First-principles data

formula, space group, system, method, remark, result
zinc-blende boron monophosphide, -, "Ni interstitial, 1 × 10²⁰ cm⁻³ defects in the +1 charge state, 1 unpaired electron each, excluding scattering by free carriers", r2SCAN + T-matrix and Boltzmann transport, this method missed its lab check on dopants that give free carriers; leaves out scattering by the defect's spin or reorientation; sensitive to a small gap between the defect's levels, lattice contribution to thermal conductivity at 300 K including boundary scattering with Lb = 20 nm 28.5 W/m·K; lattice contribution to thermal conductivity at 300 K including boundary scattering with Lb = 100 nm 65.6 W/m·K; lattice contribution to thermal conductivity at 300 K including boundary scattering with Lb = 1000 nm 106 W/m·K
wurtzite indium(III) nitride, P6₃mc, "N-site As, defect conc. 1E20/cm³, charge 0", r2SCAN + T-matrix and Boltzmann transport, this method missed its lab check, κ_lat perpendicular to c at 300 K 55.5 W/m·K; lattice thermal conductivity along the c axis at 300 K 60.0 W/m·K
3C-SiC, F-43m, "interstitial Co, charge +1, 2 unpaired electrons, no free-carrier scattering, 1e20 defects/cm³", r2SCAN + T-matrix and Boltzmann transport, this method missed its lab check on dopants that give free carriers; the defect's scattering is probably a little low; leaves out scattering by the defect's spin or reorientation; may not be converged in the phonon mesh, lattice contribution to thermal conductivity at 300 K including boundary scattering with Lb = 20 nm 28.8 W/m·K; lattice contribution to thermal conductivity at 300 K including boundary scattering with Lb = 100 nm 60.0 W/m·K; lattice contribution to thermal conductivity at 300 K including boundary scattering with Lb = 1000 nm 94.2 W/m·K
B3 aluminium antimonide, -, "Al-site Hf, charge state +1, free-carrier scattering neglected, defect concentration 1 × 10²⁰ cm⁻³", PBEsol (partly with r2SCAN force constants) + T-matrix and Boltzmann transport, the same calculation in r2SCAN missed its lab check on dopants that give free carriers; the defect's scattering is probably a little low, κ_lat at 300 K with the defect modeled as a pure force-constant perturbation 18.9 W/m·K